Computed values

Task: estimate the HSE06+D4 result for intermetallic K3Na3Bi2 in P-6m2.
Answer: calculated E_gap 0.3 eV

Q: What does r2SCAN+rVV10 give for HfNb3N4 (hafnium niobium nitride) in Cm?
A: The calculated E_gap is 0.0 eV.

Task: estimate the AM05 result for InAlO3 in R3c.
Answer: calculated E_gap 2.5 eV

Q: What does r2SCAN+rVV10 give for PdPtNi2 in P2/m?
A: The calculated E_gap is 0.0 eV.